DFT results

| compound | case | functional | remark | result |
|---|---|---|---|---|
| Ga-Zn-O in the amorphous phase (Ga:Zn at. ratio 2:1) | O atom (of a hydroxyl; neighbours Ga at 1.93 Å (which has 5 O), Zn at 2.08 Å (5 O), Zn at 2.16 Å (5 O); H at 0.973 Å; 0.97 Å from the defect) at interstitial H (charge +1; as a hydroxyl; nearest metals Zn at 2.4 Å, Ga at 2.4 Å, Ga at 2.5 Å, Zn at 2.6 Å and Ga at 2.7 Å) | r²SCAN | such values missed their lab check; a learned potential made the glass | C_Q (e²qQ/h) of ¹⁷O -5.17 MHz; electric field gradient asymmetry parameter 0.85 |
| amorphous Ga-Zn oxide (Ga:Zn = 5:1) | O atom (bonded to 3 Ga; to 4 Ga without the defect; 2.88 Å from the defect) at an O vacancy with one H 3.9 Å away (charge -1; as H on metal; the missing O was bonded to 2 Ga and 2 Zn; the metals nearest to the vacant site are Ga at 1.4 Å, Ga at 1.7 Å, Ga at 2.1 Å, Ga at 3.0 Å and Ga at 3.6 Å) | HSE06 on r2SCAN geometries | such values missed their lab check; a learned potential made the glass; metals trap two of the electrons | C_Q (e²qQ/h) of ¹⁷O 4.79 MHz |